First-principles data

Ge1 Ni15 Zn4 [P4/mmm] was studied in r²SCAN, where its nearest-neighbour bond length d(Ni–Ge) equals 2.49 Å, its nearest-neighbour Ni–Ni distance equals 2.49 Å and its nearest-neighbour bond length d(Ni–Zn) equals 2.49 Å. La2PTe [R3m] was studied in r²SCAN+rVV10, where its ε″ (interband, 3 eV) equals 6.5 and its ε″ (interband, 5 eV) equals 7.5. Within r²SCAN, Al4 Ba3 Cu4 [I-43m] is found to have a Ba 5p orbital occupancy per atom of 5.9, a centre of gravity of the occupied Ba 5p states with respect to the Fermi energy of -13.76 eV, a Cu 3d orbital occupancy per atom of 9.8, a centre of gravity of the occupied Cu 3d states with respect to the Fermi energy of -3.14 eV, an Al 3p orbital occupancy per atom of 2.8 and a centre of gravity of the occupied Al 3p states with respect to the Fermi energy of -2.44 eV. Within r²SCAN, Rh1 Ta2 W1 [P4/mmm] is found to have a N(E_F) of 0.65 per eV per atom.